First-principles data

monoclinic Cu$_3$Sr (C2/m) by r²SCAN+SOC => near-Fermi-level density of states (DOS, window half-width ≈ 0.4 eV) 0.430 states/eV per atom
trigonal Ag$_2$Au$_7$ (P$\bar{3}$1m) by r2SCAN (remark: doubtful) => near-Fermi-level density of states (DOS, window half-width ≈ 0.4 eV) 0.317 states/eV per atom
tetragonal Ag$_7$Ba$_2$Mg (P$\bar{4}$m2), point defect Mg$_{\mathrm{Ag}}^{×}$ (site 5 of 5), 30-atom cell by HSE06 => near-Fermi-level density of states (DOS, window half-width ≈ 0.4 eV) 0.380 states/eV per atom
tetragonal Mo$_8$Nb (I4/mmm), point defect C$_{\mathrm{i}}^{×}$, 27-atom cell by rev-vdW-DF2 => near-Fermi-level density of states (DOS, window half-width ≈ 0.4 eV) 0.652 states/eV per atom
rhombohedral Ir$_2$La$_3$ (R$\bar{3}$), point defect Sr$_{\mathrm{La}}$ (10-fold site), 5.56% Sr by MS0 => near-Fermi-level density of states (DOS, window half-width ≈ 0.4 eV) 0.714 states/eV per atom
orthorhombic Ge$_2$Rh$_5$Si (Pmc2$_1$) by optB88-vdW => near-Fermi-level density of states (DOS, window half-width ≈ 0.4 eV) 0.512 states/eV per atom
tetragonal IrMg$_4$Zn (I4/mcm), point defect Co$_{\mathrm{Ir}}$, 1 in 8 by r2SCAN => near-Fermi-level density of states (DOS, window half-width ≈ 0.4 eV) 0.398 states/eV per atom
tetragonal Mn$_3$Nb$_2$Ta (P4/mmm), point defect Nb$_{\mathrm{Ta}}^{×}$, 24-atom cell by HSE12s => near-Fermi-level density of states (DOS, window half-width ≈ 0.4 eV) 0.263 states/eV per atom